Formula; Symmetry; System; Method; Remark; Result
WC-type ZrS; -; (11-20)-oriented surface; r²SCAN; -; electron work function 3.40 eV
SnO, doped with 10^17 cm⁻³ K, grown at 400 °C with anion share 1; -; -; VASP (PBEsol with hybrid band edges); an upper limit; log10 of the number of compensating elementary charges per cm³ 12
Li2MgZrO4; P2/c; -; r2SCAN+rVV10; -; E_f -2.96 eV/atom
YSnI; Pmmn, orthorhombic; -; r2SCAN+rVV10; -; calculated energy band gap 0.00 eV
NH-bridged silicon dimer with H3CO (left) and F (right) terminations at +1.5% strain; -; -; VASP (PBE, half hole); -; "ΔBE(O 1s) -0.27 eV; Si 2p CLS (right atom) 1.60 eV"
FeCuSb; P4/nmm; -; r²SCAN; -; "theoretical density 8.37 g/cm3; energy relative to competing phases 45 meV per atom; cohesive energy 3.66 eV/atom; Fermi-level density of states 0.38 per eV per atom"
NdBO3; P21/m; -; a learned potential, on slabs that it relaxed and DFT didn't; -; "average surface energy of the equilibrium crystal shape from slabs relaxed with a machine-learned potential rather than DFT 0.80 J m-2; surface area share of the dominant form in the equilibrium morphology (slabs relaxed by ML potential, not DFT) 65 %; flatness of the Wulff construction from slabs optimized with a machine-learned interatomic potential and not with DFT 1.41; equilibrium crystal shape (ECS) elongation from MLFF-relaxed slabs without DFT relaxation 1.04; sphericity Ψ of the Wulff construction from slabs optimized with a machine-learned interatomic potential and not with DFT 0.80"
BAs with 10% BP, doped with 10^19.78 cm⁻³ Be, grown at 900 °C with anion share 0.25 and 10^−3 bar of hydrogen, annealed at 575 °C; -; -; VASP (PBEsol with hybrid band edges); -; "log10 of the hole concentration in cm⁻³ 19.78; log10 of the solubility limit in cm⁻³ 19.15; chemical-potential supersaturation 0.302 eV"